{"formula": "(11-20)-oriented Br3CsSr surface", "sg": "No. 161", "case": "4.2 Å film", "xc": "HSE", "ionization energy [eV]": 7.0}
{"formula": "Ag2Cl6Hf", "case": "Zn_Ag center in a sheet, 1 in 8", "xc": "r²SCAN", "lattice constant a [Å]": 6.693, "height between the outermost atoms [Å]": 2.899, "mean distance from the doped site to its 6 nearest neighbours [Å]": 2.544, "change in area per atom [%]": -1.050}